formula	case	method	remark	Gibbs energy of the product complex relative to the separated reactants (25 °C) [kJ/mol]
two-HF pathway for Si–N cleavage of the silicon nitride model cluster Si(NH2)F2-NHSiH3 in water	3 further explicit waters, etchant at 1 mol/L, its parts already together, associative path	DLPNO-CCSD(T)/CBS//B3LYP-D4 plus ωB97M-V/SMD solvation	this method missed its lab check	-120.7
the aqueous cleavage of the Ge-H bond of GeH(GeH3)F-H (a cluster model of germanium) by F⁻	3 further explicit waters, etchant at 1 mol/L, associative path	PBE0-D3(BJ)/SMD//B3LYP-D4	this method missed its lab check	12.4
Zr–O scission reaction between H3PO4 and a water-solvated zirconium silicate cluster (Zr(OH)3-OSi(OH)3)	3 further explicit waters, etchant at 1 mol/L, a path on which the metal first binds the new group	r²SCAN-D4/SMD//B3LYP-D4	this method missed its lab check; includes the metal's uptake of water; the metal may hold too few waters; forms with a further bridge, which can be much lower, were left out	-65.5
SiO2 etching in water (cluster Si(OSiH3)3-OSiH3, Si-O bond broken by 2 HF)	3 further explicit waters, etchant at 1 mol/L, its parts already together, associative path	LC-ωPBE-D3(BJ)/SMD//B3LYP-D4	this method missed its lab check	34.7
scission of the Hf–O linkage in Hf(OH)3–OAl(OH)2(H2O) (cluster representing doped or mixed HfO2) by H2O2 in water, with no O–O cleavage of the etchant	3 further explicit waters, etchant at 1 mol/L, a path on which the metal first binds the new group	ωB97M-V/C-PCM//B3LYP-D4	this method missed its lab check; includes the metal's uptake of water; the metal may hold too few waters; forms with a further bridge, which can be much lower, were left out	-90.8
the aqueous cleavage of the Si-O bond of Si(OH)3-OSiH3 (a cluster model of SiO2) by H3PO4	1 further explicit water, etchant at 1 mol/L, associative path	PBE0-D3(BJ)/SMD//B3LYP-D4	this method missed its lab check	22.5
hydrolysis of the Al–O bond in the Al2O3 cluster model AlF2(H2O)-OAl(OH)2(H2O) by H2O in aqueous solution	3 further explicit waters, in pure water, hydrolysis	LC-ωPBE-D3(BJ)/SMD//B3LYP-D4	this method missed its lab check; includes the metal's uptake of water; the metal may hold too few waters; forms with a further bridge, which can be much lower, were left out	-25.5
hydrolysis of the In–As bond in the InAs cluster model In(OH)2(H2O)-AsH2 by H2O in aqueous solution	1 further explicit water, in pure water, hydrolysis	DLPNO-CCSD(T)/CBS//B3LYP-D4 plus ωB97M-V/SMD solvation	this method missed its lab check; a structure keeps a stray imaginary mode; includes the metal's uptake of water; the metal may hold too few waters	54.5
Si–Ge bond cleavage in Si(OH)3-GeH3 (SiGe cluster model) by HF2⁻ and NH4⁺ in aqueous solution	3 further explicit waters, etchant at 1 mol/L, its parts already together, associative path	ωB97M-V/SMD//B3LYP-D4	this method missed its lab check	-90.4
aqueous Ga-O scission with HF2⁻ as the etching species (Ga(OH)F(H2O)-OGa(OH)2(H2O) cluster for Ga2O3)	3 further explicit waters, etchant at 1 mol/L, a path on which the metal first binds the new group	PBE0-D3(BJ)/SMD//B3LYP-D4	this method missed its lab check; includes the metal's uptake of water; the metal may hold too few waters; forms with a further bridge, which can be much lower, were left out	-30.7
aqueous cleavage of the Si-H bond of Si(CH3)3-H (a cluster model of hydrogen-rich SiC or SiCO) by F⁻	3 further explicit waters, etchant at 1 mol/L, associative path	DLPNO-CCSD(T)/CBS//B3LYP-D4 plus ωB97M-V/SMD solvation	this method missed its lab check	6.7
Si–O bond cleavage by H2O in the aluminum silicate cluster Si(OH)3-OAl(OH)2(H2O) in aqueous solution	3 further explicit waters, in pure water, associative path	LC-ωPBE-D3(BJ)/SMD//B3LYP-D4	this method missed its lab check; includes the metal's uptake of water; the metal may hold too few waters; forms with a further bridge, which can be much lower, were left out	-0.6
Sc–O bond cleavage in the scandium silicate cluster model Sc(OH)2(H2O)–OSi(OH)3 by HF with H3O⁺ in aqueous solution	3 further explicit waters, etchant at 1 mol/L, its parts already together, a path on which the metal first binds the new group	ωB97M-V/SMD//B3LYP-D4	this method missed its lab check; includes the metal's uptake of water; the metal may hold too few waters; forms with a further bridge, which can be much lower, were left out	-132.8
aqueous HF attack on the In-O bond joining In(OH)2(H2O) and OGa(OH)2(H2O) in a cluster model of an In/Ga/Zn/Sn oxide like IGZO or ITO	3 further explicit waters, etchant at 1 mol/L, a path on which the metal first binds the new group	ωB97M-V/SMD//B3LYP-D4	this method missed its lab check; includes the metal's uptake of water; the metal may hold too few waters; forms with a further bridge, which can be much lower, were left out	-61.4
the aqueous cleavage of the Si-N bond of Si(OH)3-N(SiH3)2 (a cluster model of silicon nitride) by two HF	3 further explicit waters, etchant at 1 mol/L, its parts already together, associative path	LC-ωPBE-D3(BJ)/SMD//B3LYP-D4	this method missed its lab check	-15.2
H3PO4-assisted hydrolysis of the Si–O bond in SiF3-OZr(OH)3 (zirconium silicate cluster model) in aqueous solution	3 further explicit waters, etchant at 1 mol/L, associative path	LC-ωPBE-D3(BJ)/SMD//B3LYP-D4	this method missed its lab check; includes the metal's uptake of water; the metal may hold too few waters; forms with a further bridge, which can be much lower, were left out	-44.2
Si–Ge bond cleavage in Si(GeH3)(OH)2-GeH3 (a cluster model of SiGe) by F⁻ in aqueous solution	4 further explicit waters, etchant at 1 mol/L, associative path	ωB97M-V/SMD//B3LYP-D4	this method missed its lab check	-72.5
hydrolysis of the Si–O bond in the SiO2 cluster model Si(OH)2F-OSi(OH)3 by H2O in aqueous solution	2 further explicit waters, in pure water, associative path	DLPNO-CCSD(T)/CBS//B3LYP-D4 plus ωB97M-V/SMD solvation	this method missed its lab check	24.8
W–O bond cleavage in WO2(OH)-OWO2OH (a cluster model of WO3) by F⁻ in aqueous solution	4 further explicit waters, etchant at 1 mol/L, a path on which the metal first binds the new group	LC-ωPBE-D3(BJ)/SMD//B3LYP-D4	this method missed its lab check; includes the metal's uptake of water; the metal may hold too few waters; forms with a further bridge, which can be much lower, were left out	-59.4
Si-O bond breaking by H3PO4 + H3O⁺ (aqueous, SiO_xN_y cluster model Si(NH2)(OH)2-OSiH3)	3 further explicit waters, etchant at 1 mol/L, its parts already together, associative path	ωB97M-V/C-PCM//B3LYP-D4	this method missed its lab check	10.0
aqueous H3PO4 etching of the Si–O bond in Si(C(CH3)3)(OH)2-OSiH3, a cluster model of a low-κ film or silane monolayer	3 further explicit waters, etchant at 1 mol/L, associative path	r²SCAN-D4/SMD//B3LYP-D4	this method missed its lab check	18.6
Si-Si scission by F⁻(aq) (Si model cluster: Si(SiH3)(OH)2-SiH3)	1 further explicit water, etchant at 1 mol/L, associative path	ωB97M-V/C-PCM//B3LYP-D4	this method missed its lab check; with so few waters the separated reactants lie too high, so the etchant seems too reactive	-109.3
the aqueous cleavage of the Si-Si bond of Si(OH)3-SiH2F (a cluster model of silicon) by HF	3 further explicit waters, etchant at 1 mol/L, associative path	PBE0-D3(BJ)/SMD//B3LYP-D4	this method missed its lab check	-104.8
the aqueous cleavage of the Si-O bond of SiF3-OSi(OH)3 (a cluster model of SiO2) by H3PO4	1 further explicit water, etchant at 1 mol/L, associative path	LC-ωPBE-D3(BJ)/SMD//B3LYP-D4	this method missed its lab check	25.3
the aqueous cleavage of the Ge-O bond of Ge(OH)3-OGe(OH)3 (a cluster model of GeO2) by F⁻	4 further explicit waters, etchant at 1 mol/L, associative path	PBE0-D3(BJ)/SMD//B3LYP-D4	this method missed its lab check	0.2
rupture of the Si–N linkage upon HF2⁻ attack on Si(OH)3–NHSiH3 (a molecular model of silicon nitride) in aqueous media	1 further explicit water, etchant at 1 mol/L, associative path	ωB97M-V/C-PCM//B3LYP-D4	this method missed its lab check; with so few waters the separated reactants lie too high, so the etchant seems too reactive	-24.2
B-O bond-breaking step in the etching of borosilicate glass by aqueous H3PO4 + H3O⁺ (cluster model BF2-OSi(OH)3)	3 further explicit waters, etchant at 1 mol/L, its parts already together, associative path	PBE0-D3(BJ)/SMD//B3LYP-D4	this method missed its lab check	-10.2